First-principles data

According to r2SCAN+rVV10, the reaction Si-O + HCl → Si-Cl + H-O of one molecule with one Si-O bond in x = 1.75 composition of a-SiOₓ modeled by Si40O70 (at one 1.64 Å bond picked for a low product, with the attacked Si bonded to 3 O and 1 Si, and the leaving O to 2 Si at an angle of 139° to the bond) (remark: not checked against measurements; the glass is a bond-switching model) has an energy of the molecule beside the bond before it reacts (relative to the free gas and the empty glass) of 0.62 eV.